DFT results

Task: estimate the r2SCAN meta-GGA result for copper niobium telluride (CuNb₂Te₄) (Pm).
Answer: states at the Fermi level 0.44 per eV per atom

Q: What does r2SCAN meta-GGA give for intermetallic La₇Pt₂Au₂ (Imm2)?
A: The net spin moment (with spin-orbit coupling) is 0.94 μB per formula unit.